Calculations on rock salt ScC with PET-MAD-S 1.6 (machine-learned potential) yield a V/N of 12.8 Å³/atom.

Calculations on HfSiC2 (Cm, monoclinic) with DFT-PBEsol (remark: doubtful) yield an average electron effective mass of 0.72 m₀.

With DFT-r2SCAN, we obtain for RbTlO (P4/nmm, tetragonal) a theoretical bandgap of 0.91 eV.

With PBE0@PBE, we obtain for tetragonal ZrO2 (-0.5% uniaxial strain parallel to [110]) a theoretical smallest direct gap of 6.865 eV. In the lab, ZrO2 (tetragonal, P42/nmc) shows a smallest direct gap of 5.87 eV (film, nanostructure, 5 nm layers in Al2O3 nanolaminate, Al2O3 absorption subtracted, optical transmission and reflection).

Calculations on CuAgN2O4 (Cm, monoclinic) with DFT-PBE (remark: doubtful) yield a unit-cell edge length a of 7.902 Å and a lattice constant b of 4.454 Å.

With DFT-PBEsol, we obtain for cubic LaGaO3 (P = 6 GPa) a unit-cell edge length a of 3.831 Å, a mass per unit volume of 7.581 g/cm3, an average nearest-neighbor distance ⟨dNN⟩ of 2.074 Å, a smallest first-neighbour distance of gallium of 1.915 Å, a first-shell Ga bond distance (max.) of 1.915 Å and a volumetric strain of -2.850 %. Experimentally, LaGaO3 (perovskite, Pnma) at ambient pressure has a density of 7.208 g/cm³ (from unit-cell volume).

Calculations on ordered W0.75Mo0.25Si2 (C2/m, monoclinic) (-2.25% uniaxial strain parallel to [100]) with DFT-PBEsol yield a unit-cell edge length a of 12.11 Å, a lattice constant b of 3.220 Å, a cell parameter along the c axis of 8.462 Å, a mass per unit volume of 9.164 g/cm3, an average nearest-neighbor distance ⟨dNN⟩ of 2.576 Å and a smallest first-neighbour distance of tungsten of 2.579 Å.

Calculations on PtNiAl2 (Pmn21, orthorhombic) (under biaxial strain of -3% in the (100) plane) with rSCAN yield a DOS within ~0.2 eV of EF of 0.305 states/eV per atom.

With DFT (LDA), we obtain for LiScBi2O7 (C2, monoclinic) (remark: doubtful) a harmonic average of the effective mass of holes over crystal directions of 2.029 m₀.

With DFT-r2SCAN, we obtain for ordered In0.75Ga0.25N (Cm, monoclinic) a V/N of 14.5 Å³/atom.

Calculations on PAsO4 (Pnma, orthorhombic) (under biaxial strain of -1% in the (100) plane) with GLLB-SC yield a theoretical smallest direct gap of 7.755 eV.

With DFT-PBE, we obtain for YInN2 (R-3m, rhombohedral) a lowest q = 0 optical phonon frequency ν_opt (minus sign if imaginary) of 102.5 1/cm.